| Compound | Symmetry | Method | Result |
|---|---|---|---|
| Ba3NbO5 | No. 71 | MS-PBEl | density of electronic states g(E) within roughly 0.2 eV on either side of the Fermi level 0.458 states/eV per atom |
| C16H20S2 | No. 2 | vdW-DF3-opt2 | atomic volume 8.9 A^3/atom |